First-principles data

1. corundum (aluminum oxide), C-Ca pair (C_Al–Ca_Al), -3 charge state, S = 1/2, symmetry close to C1: r2SCAN on HSE06 geometries net unpaired spin on all aluminum atoms combined 0.04 electrons, net unpaired spin on all carbon atoms combined 0.74 electrons, net unpaired spin on all calcium atoms combined 0.00 electrons, net unpaired spin on all oxygen atoms combined 0.23 electrons
2. neutral Si–O bond hydrolysis in Si(OH)F2–OSiH3 (SiO2 cluster model) in water, no additional explicit waters, 1 M etchant, associative pathway: ωB97M-V/C-PCM//B3LYP-D4 (remark: this method missed its lab check) G(reactant complex) − G(separated reactants) at 25 °C 3.4 kJ/mol, ΔG of TS1 for Si-O bond formation at 25 °C with respect to the separate reactants 30.6 kJ/mol, ΔGIM relative to the sum of the isolated reactants (adduct intermediate, T = 25 °C) 31.6 kJ/mol, relative Gibbs energy of TS2 (Si-O cleavage and H transfer, 25 °C, separated reactants = 0) 121.3 kJ/mol, product-complex free energy at 25 °C, referenced to the free reactants 20.9 kJ/mol
3. a-InZnO (In:Zn = 5:1), O atom (bonded to 3 In and 1 Zn; 2.75 Å from the defect) at an O vacancy (charge +2; the missing O was bonded to 2 In and 1 Zn; nearest metals Zn at 2.3 Å, In at 2.3 Å, In at 2.5 Å, Zn at 3.0 Å and Zn at 3.1 Å): HSE06 on r2SCAN geometries (remark: such values missed their lab check; a learned potential made the glass) ¹⁷O QCC (C_Q) 2.73 MHz
4. diffusion of the pair of substitutional As and a vacancy on Si sites along the (211) twin boundary in C11b WSi2: RPBE (remark: not checked against measurements) barrier height for diffusive migration along [1-20] 1.61 eV, barrier height for diffusive migration along [21-5] 1.61 eV, lowest-direction migration energy relative to bulk 0.70 eV
5. chlorine-passivated Ge(100)-2×1 surface with a single Cl on every dimer atom, C atom (in C8H24HfN4; bonded to 3 H and N; C-N 1.48 Å; one of 2 alike) of reacted Hf(NMe2)4 (turned into C8H24ClHfN4 (with Cl from the slab, on Ge)), adsorbed at an areal density of 0.78/nm²: PBEsol ΔSCF on r2SCAN+rVV10 geometries (remark: not checked against measurements; other products may be lower) carbon 1s core-electron binding-energy shift relative to C bonded to 3 H and N in gaseous Hf(NMe2)4, averaged over 8 such atoms -0.39 eV
6. initially clean monoclinic WO3(001) with 3.7 × 10¹⁴ O atoms per cm² replaced, each by 2 Br atoms, removal of one surface atom as WO2Br2(g), lateral cell area of 1.08 nm²: rev-vdW-DF2//r2SCAN+rVV10 (remark: not checked against measurements; an upper bound) energy of removal at the most favourable site found, using surface ligands where any are needed 3.56 eV
7. Zn-Ge codoped zincblende AlN with 4.17% and 4.17% of the cations replaced, respectively, zero stress, one Al44Zn2Ge2N48 special quasirandom structure (SQS): r2SCAN+rVV10 (remark: not checked against measurements) energy difference from the wurtzite phase, E − E_wurtzite 50.2 meV per formula unit
8. V_Si + 2 H near the SiO2/Si0.75Ge0.25(001) interface, Si0.75Ge0.25 strained to the Si lattice, within Si0.75Ge0.25, 0.9 Å from interface no. 1: r²SCAN (remark: one site in one model; the defect moves or rebonds away from this site; includes a wider rearrangement of the stack; not checked against measurements) Eb relative to 2 free H atoms (positive if bound), at fixed charge q = 0 5.63 eV, E_bind (positive = bound) referenced to 2 H atoms in vacuum, EF = EV of Si0.75Ge0.25 5.63 eV, energy released on binding 2 free H atoms, EF at mid-gap of Si0.75Ge0.25 5.63 eV, binding energy of 2 H atoms with respect to free atoms, positive for bound, Fermi level at the Si0.75Ge0.25 conduction-band edge 5.51 eV
9. hydroxylated monoclinic ZrO2(-111) with 4.5×10¹⁴ cm⁻² bridging OH groups, reaction O-H* + SiH(NMe2)3 → O-SiH(NMe2)2* + HNMe2 (first ligand exchange), 1.33 nm² slab cell: rev-vdW-DF2//r2SCAN+rVV10 (remark: r2SCAN+rVV10 missed its lab check on barriers; the path ends above the lowest product, and the step's own rise may be far lower) ΔE‡_overall, largest rise from any state to a subsequent one, desorption step included 0.57 eV
10. Ga2O3 in the amorphous phase, O atom (of those within 4 Å) whose 1s level changes most at an O vacancy holding one H (charge -1; with two electrons trapped on metals): LAK ΔSCF on r2SCAN geometries (remark: not checked against measurements; a learned potential made the glass; some sites aren't minima in HSE06; some sites include a lasting rearrangement of the glass) 1σ of the O 1s CLS (N = 27 sites) 0.51 eV
11. clean GaAs(110), reaction H2S → SH* + H* (dissociative adsorption), 1.35 nm² slab cell: transition-state theory on HSE06-D3(BJ)//r2SCAN+rVV10 (remark: r2SCAN+rVV10 missed its lab check on barriers) log rate (base 10, s⁻¹ per free site) with the gas at 1 Torr as the initial state, at 200 °C 1.2, log rate (base 10, s⁻¹ per free site) with the gas at 1 Torr as the initial state, at 300 °C 1.4, log rate (base 10, s⁻¹ per free site) with the gas at 1 Torr as the initial state, at 400 °C 1.5, log10 of the rate constant in s⁻¹ from the adsorbed state at 100 °C -0.3, log10 of the rate constant in s⁻¹ from the adsorbed state at 200 °C 2.5, log10 of the rate constant in s⁻¹ from the adsorbed state at 300 °C 4.3
12. aniline adsorbed on fluorinated anatase TiO2(001), with 4.7 terminal F per nm², molecular adsorption, coverage 0.78 nm⁻²: rev-vdW-DF2//r2SCAN+rVV10 (remark: not checked against measurements; the real surface's reconstruction is left out) electronic adsorption energy ΔE_ads, exothermic negative -1.18 eV
13. low-density amorphous InGaZnO4 (5.24 g/cm³), In atom (with a share of the trapped electrons; neighbours O at 2.16, 2.29, 2.30 and 2.50 Å; nearest metal In at 2.84 Å; 1.77 Å from the defect) at an O vacancy holding one H (charge -1; as H on metal; the missing O was bonded to 2 In and 1 Zn; nearest metals In at 1.5 Å, In at 1.8 Å, Zn at 2.1 Å, Ga at 3.3 Å and Zn at 3.5 Å): HSE06 ΔSCF on r2SCAN geometries (remark: not checked against measurements; a learned potential made the glass; it may ionize in a larger cell; metals trap two of the electrons, and in HSE06 such forms are almost never as stable as charge +1; without the cell's charged background, about 0.2 eV higher per unit of positive charge) ΔBE(In 3d) relative to the In mean in the defect-free film -0.31 eV
14. CO(ads) on (Al,Rh)-terminated RhAl(110) with Cl preadsorbed at 4.0 nm⁻², simulation cell of 1.01 nm² in the surface plane: r2SCAN+rVV10//rev-vdW-DF2 (remark: the same calculation in rev-vdW-DF2 missed its lab check on clean surfaces) adsorbate binding energy (negative = attractive) -1.84 eV, weakening of adsorption relative to the clean surface (positive if weaker) 0.22 eV
15. tetragonal HfSiO4 (hafnium orthosilicate) (I41/amd), La-La pair (La_Hf–La_Hf), charge 0, spin 1, about C1 symmetry, nucleus: Hf with 8 O at 2.03 to 2.30 Å, 2.09 Å from the atom with the most spin: PBEsol on HSE06 geometries (remark: the defect's images may have set the spin's place) atomic spin population (Voronoi partitioning) -0.008 electrons
16. rupture of the Si–N bond of Si(NH2)(OH)2-N(SiH3)2 (a molecular model of silicon nitride) by the HF2⁻ anion together with the NH4⁺ cation in water, 3 more waters included explicitly, 1 mol dm⁻³ etchant with its components already associated, proceeds associatively: ωB97M-V/SMD//B3LYP-D4 (remark: this method missed its lab check) G(reactant complex) − G(separated reactants) at 25 °C 8.5 kJ/mol, ΔG of TS1 for Si-F bond formation at 25 °C with respect to the separate reactants 22.7 kJ/mol, Gibbs energy change from the separated reactants to the first intermediate (adduct) at 25 °C -20.8 kJ/mol, relative free energy of TS2 at 25 °C (Si-F bond formation, separated reactants taken as zero) 13.1 kJ/mol, G(INT2, adduct) − G(separated reactants) at 25 °C -23.0 kJ/mol, Gibbs free energy of TS3 (H transfer) relative to the separated reactants at 25 °C -0.1 kJ/mol